{"formula": "copper iridium oxide CuIrO₄", "sg": "No. 65", "xc": "DFT (r2SCAN)", "formation energy [eV/atom]": -0.7}
{"formula": "mercury zinc indium selenide HgZn₂In₄Se₉", "sg": "No. 1", "case": "(1-11) surface", "xc": "r²SCAN+rVV10", "remark": "perhaps lowered by a distortion", "surface formation energy [J m⁻²]": 0.6}
{"formula": "Hf₃GeC₂(010) slab", "sg": "No. 63", "xc": "DFT (r2SCAN)", "surface formation energy [J m⁻²]": 0.5}
{"formula": "BaCdSnTe4", "sg": "Ama2", "case": "(120) surface", "xc": "r²SCAN+rVV10", "remark": "perhaps lowered by a distortion", "surface formation energy [J m⁻²]": 0.4}
{"formula": "titanium manganese carbide Ti₃Mn₃C", "sg": "No. 227", "xc": "DFT (r2SCAN)", "bulk elastic modulus [GPa]": 90}
{"formula": "cobalt carbide CoC₄", "sg": "No. 164", "xc": "r²SCAN+rVV10", "calculated density [g/cm3]": 3.97, "formation energy ΔE_cp relative to the most competing phases [meV atom⁻¹]": 39, "cohesive energy per atom [eV/atom]": 7.13}
{"formula": "nickel hafnium oxide NiHf₂O₆", "sg": "No. 13", "xc": "r²SCAN+U", "magnetic moment per atom [Bohr magnetons per atom]": 0.0}
{"formula": "ordered Ta₀.₅Nb₀.₅Ru", "sg": "No. 139", "xc": "DFT (r2SCAN)", "magnetic moment per atom [Bohr magnetons per atom]": 0.0}
{"formula": "ZnAl₂Se₄ (zinc aluminum selenide)", "sg": "No. 98", "xc": "DFT (r2SCAN)", "bulk elastic modulus [GPa]": 21, "experiment": "ZnAl2Se4 (defect chalcopyrite, I-4): bulk modulus 43.7 GPa (second-order Birch-Murnaghan fit, high-pressure X-ray diffraction)"}
{"formula": "Sn₂(PO₄)F", "sg": "No. 2", "xc": "r²SCAN+rVV10", "atomic volume [Å³ per atom]": 16}
{"formula": "yttrium magnesium palladium oxide Y₂MgPdO₅", "sg": "No. 13", "xc": "DFT (r2SCAN)", "magnetic moment per atom [Bohr magnetons per atom]": 0.0}
{"formula": "aluminum titanium sulfide AlTiS₃", "sg": "No. 12", "xc": "r²SCAN+rVV10", "calculated density [g/cm3]": 3.14, "formation energy ΔE_cp relative to the most competing phases [meV atom⁻¹]": 35, "cohesive energy per atom [eV/atom]": 5.01, "total DOS at the Fermi energy [per eV per atom]": 0.27}
{"formula": "palladium titanium sulfide PdTiS₂", "sg": "No. 156", "xc": "r²SCAN+rVV10", "atomic volume [Å³ per atom]": 17}
{"formula": "HfMnSi", "sg": "Pnma", "xc": "DFT (r2SCAN)", "magnetic moment per atom [Bohr magnetons per atom]": 0.0}
{"formula": "MgRu5", "sg": "P-6m2", "xc": "DFT (r2SCAN)", "magnetic moment per atom [Bohr magnetons per atom]": 0.0}
{"formula": "cobalt gallium germanide Co₄GaGe₃", "sg": "No. 146", "case": "(11-23) surface", "xc": "DFT (r2SCAN)", "surface formation energy [J m⁻²]": 1.6}
{"formula": "strontium platinum selenide SrPtSe₂", "sg": "No. 11", "xc": "DFT (r2SCAN)", "formation energy [eV/atom]": -1.2}
{"formula": "cadmium beryllium oxide CdBeO₂", "sg": "No. 14", "xc": "DFT (r2SCAN)", "formation energy [eV/atom]": -2.1}
{"formula": "sodium cobalt tantalum oxide NaCoTaO₄", "sg": "No. 1", "xc": "r²SCAN+U", "magnetic moment per atom [Bohr magnetons per atom]": 0.0}
{"formula": "sodium iron gallium oxide NaFeGa₄O₈", "sg": "No. 6", "xc": "r²SCAN+U", "spin-spiral energy gain over the lowest collinear state [meV per magnetic atom]": 3.2, "spin rotation per unit length along the spiral propagation direction [° per nm]": 508, "real-space periodicity of the spiral magnetic order [angstrom]": 7, "spin-spiral turn angle between the closest neighbors that turn, measured from collinear alignment [deg]": 26}
{"formula": "Y3MoN5", "sg": "I4/mcm", "xc": "DFT (r2SCAN)", "formation energy [eV/atom]": -1.4}
{"formula": "CuTiTeO₅", "sg": "No. 2", "xc": "r²SCAN+rVV10", "atomic volume [Å³ per atom]": 12}
{"formula": "scandium tin sulfide Sc₂SnS₄", "sg": "No. 10", "xc": "r²SCAN+rVV10", "atomic volume [Å³ per atom]": 23}
{"formula": "nickel cobalt molybdenum sulfide NiCoMoS₄", "sg": "No. 156", "xc": "r²SCAN+rVV10", "remark": "the magnetic order is undecided", "magnetic moment per atom [Bohr magnetons per atom]": 0.0}